wurtzite aluminum nitride, S_{N}–V_{N} pair, charge +1, spin 1/2, about C1 symmetry, nucleus: Al with 4 N at 1.88 to 1.89 Å, 6.02 Å from the atom with the most spin | PBEsol on HSE06 geometries (remark: the isotropic part lacks core polarization) | isotropic hyperfine parameter a for ²⁷Al 16.1 MHz | ²⁷Al anisotropic hyperfine constant b (A∥ = a + 2b) 1.40 MHz